Calculated properties

[DFT-PBE] YSc₂InN₄ [#139], -3% [110] uniaxial strain: energy relative to the unstrained cell = 11.19 meV/atom, uniaxial stress, positive in tension = -9.403 GPa